First-principles data

According to r2SCAN+rVV10, a top Ti atom (originally bonded to 5 O) carrying 2 HCOO (the surface has 2 H on its O atoms) on bare anatase TiO2(101) surface (A = 1.55 nm² per surface cell) (remark: a state may be metastable) has a Bader charge of the Ti atom of 2.35 e, a total Bader charge of the ligands of -1.38 e, an outward displacement of the Ti atom of 0.10 Å, a length of the Ti atom's shortest bond to the surface of 1.85 Å and a number of the Ti atom's remaining bonds to the surface of 4.